Calculated properties

| compound | symmetry | case | theory | remark | result |
|---|---|---|---|---|---|
| Li3AlGa2O6 | C2/m | - | HSE12s | - | calculated widest band gap in the vicinity of the Fermi level 6.861 eV; calculated energy gap between occupied and unoccupied states 6.861 eV |
| (1 1 0)-oriented In5PAs4 surface | #139 | 11.2 Å film | r²SCAN | - | γ_surf 0.36 J m-2 |
| Cs2RbGaF6 | #225 | Se atom occupying a F lattice site (SeF), 1 in 18 | vdW-DF2 | - | total spin moment per cell 1.013 μB; maximum site-projected spin moment 0.512 μB |
| ZrNiCuAl | #187 | Na atom occupying a Zr lattice site (NaZr) (8-fold site), 1 in 8 | HSE | doubtful: it includes the strain energy of another functional's geometry | substitution energy 2.51 eV |
| CaZrNbVO8 | #119 | - | SevenNet-l3i5 (machine-learned potential) | - | elastic modulus C44 23.04 GPa; maximum zone-centre vibrational frequency of the computational cell 894.6 1/cm; mixing energy relative to CaZrV2O8 and CaZrNb2O8 in the I-4m2 structure -12.87 meV atom⁻¹; polycrystalline Poisson's ratio ν (Hill average) 0.368; v_L (polycrystal) 6.607 km/s; polycrystalline transverse sound velocity 3.017 km/s |
| Y4SiAs2Se | #119 | Sb atom occupying an As lattice site (SbAs) (site 2 of 2), 1 in 8 | r²SCAN | - | a 5.845 angstrom; c lattice constant 11.70 angstrom; average distance from the dopant site to its 6 nearest neighbors 2.987 angstrom; relative change in volume per atom 1.343 % |
| Au2SnBi | #187 | Si atom occupying a Bi lattice site (SiBi), 1 in 8 | HSE | - | mean density of states in a window of roughly ±0.4 eV centred on E_F 0.370 states/eV per atom |
| URe2 | #194 | - | PBEsol+SOC | - | mean density of states in a window of roughly ±0.4 eV centred on E_F 1.776 states/eV per atom |